Computed values

(10-11)-oriented ScCo6Ge4Si2 surface (P6/mmm, hexagonal), 7.4 Å thick by DFT-r2SCAN -> workfunction 4.96 eV
MnFe6Al5, (010) film, ~12 Å slab cut parallel to the {110} planes of the cubic parent structure by DFT-PBEsol -> net magnetization 0.55 μ_B/atom
CuMn5S8 (F-43m), neutral Cu interstitial, 28-atom cell, from the pure elements by DFT-HSE06 (remark: doubtful: it includes the strain energy of another functional's geometry) -> energy of formation 1.18 eV
Ni2CuAl5 (R3m, rhombohedral), neutral Al vacancy defect (VAl) (site 2 of 5), supercell of 32 atoms by HISS -> DOS near E_F (about ±0.4 eV) 0.312 states/eV per atom
NiGaSn2O6 (R3, rhombohedral) by HSE12 -> largest on-site spin moment 1.727 Bohr magnetons
(10-10)-oriented GaAl2As3 surface (P63mc, hexagonal), 6.9 Å thick by DFT-r2SCAN -> surface energy per unit area 0.70 J/m^2
(10-10)-oriented InNiF6 surface (R-3, rhombohedral), 4.4 Å thick by DFT-r2SCAN -> IP 9.76 eV
EuCuSb (P63/mmc, hexagonal) by DFT-PBEsol -> DOS near E_F (about ±0.4 eV) 2.427 states/eV per atom, degree of spin polarisation around E_F 95.72 %, largest on-site spin moment 6.840 Bohr magnetons